First-principles data

We ran HSE06 on r2SCAN geometries on an O atom (bonded to 2 Ga and 1 Zn; 3.09 Å from the defect) at an O vacancy holding one H (charge +1; as H on metal; the missing O was bonded to 1 In and 2 Ga; nearest metals Ga at 1.7 Å, In at 2.2 Å, Ga at 2.5 Å, Zn at 3.0 Å and Ga at 3.5 Å) in amorphous InGaZnO4 of low density (5.53 g/cm³) (remark: such values missed their lab check; a learned potential made the glass) and found that its ¹⁷O quadrupole coupling C_Q (eQV_zz/h) is 5.34 MHz.
We ran r²SCAN on an O atom (bonded to 1 In, 1 Ga and 2 Zn at 1.88 to 2.27 Å) in non-crystalline In–Ga–Zn oxide with [In]:[Ga]:[Zn] = 2:1:1 (quenched structure 5, no defects) (remark: such values missed their lab check; a learned potential made the glass) and found that its ¹⁷O quadrupole coupling C_Q (eQV_zz/h) is 1.90 MHz and its η (EFG) is 0.45.
When an O atom (bonded to 3 In; 3.70 Å from the defect) at an O vacancy holding one H (charge -1; as H on metal; the missing O was bonded to 2 In, 1 Ga and 1 Zn; nearest metals Ga at 2.0 Å, In at 2.2 Å, In at 2.2 Å, Zn at 2.3 Å and In at 3.4 Å) in non-crystalline In–Ga–Zn oxide with [In]:[Ga]:[Zn] = 5:1:3 is calculated with LAK on r2SCAN geometries (remark: such values missed their lab check; a learned potential made the glass; it may ionize in a larger cell; metals trap two of the electrons, and in HSE06 such forms are almost never as stable as charge +1), the ¹⁷O quadrupole coupling C_Q (eQV_zz/h) is -3.56 MHz.
We ran HSE06 on r2SCAN geometries on an O atom (bonded to 1 Ga and 3 Zn; 2.64 Å from the defect) at an O vacancy holding one H (charge +1; as H on metal; the missing O was bonded to 2 In and 2 Zn; nearest metals Zn at 1.8 Å, Zn at 1.9 Å, In at 2.2 Å, In at 2.6 Å and Ga at 3.4 Å) in non-crystalline In–Ga–Zn oxide with [In]:[Ga]:[Zn] = 2:1:2 (remark: such values missed their lab check; a learned potential made the glass; the sign means little, as η is near 1) and found that its ¹⁷O quadrupole coupling C_Q (eQV_zz/h) is -2.14 MHz.
When an O atom (bonded to 1 In, 1 Ga and 2 Zn at 1.96 to 2.13 Å) in non-crystalline In–Ga–Zn oxide with [In]:[Ga]:[Zn] = 4:2:3 (quenched structure 6, no defects) is calculated with LAK on r2SCAN geometries (remark: such values missed their lab check; a learned potential made the glass), the ¹⁷O quadrupole coupling C_Q (eQV_zz/h) is 1.71 MHz.